DFT results

Task: estimate the r2SCAN+rVV10 result for trimethylaluminium adsorbed on a full inhibitor layer of acetic acid (bound by AcOH + OH* → C2H3O2* + H2O; 3.4 per nm²), less one molecule per cell, on amorphous SiO2 with 4.1 OH per 100 Å² of surface (1.45 nm² supercell) (remark: one patch of a glass that a learned potential made; the slab has a lower form).
Answer: d(Al_mol···O_inh), shortest 1.98 Å, Δz of the precursor's Al from the undisturbed layer's top heavy atom, positive above it 0.1 Å and net Bader charge on the adsorbed molecule 0.03 e